| formula | space group | case | theory | remark | result |
|---|---|---|---|---|---|
| rhombohedral Bi2Se3 | R-3m | interstitial Au | hybrid DFT (HSE06) | a lower state may be missing; a further charge may be stable; a charge may not be stable; this method missed its lab check | most positive stable charge state 3 e |
| substitutional defect (CH₃)_Te in an unsupported 2H-MoTe₂ monolayer | - | - | hybrid DFT (HSE06) | - | maximum stable charge state 1 e; lowest stable charge state -1 e |
| alpha-NbO₂ | - | Liᵢ center | hybrid DFT (HSE06) | a lower state may be missing; this method missed its lab check | most positive stable charge state 1 e; minimum stable charge state 0.00 e |
| ζ-Nb₂O₅ | - | Au_Nb center | DD-RSH-CAM | a further charge may be stable | most positive stable charge state 4 e; minimum stable charge state -4 e |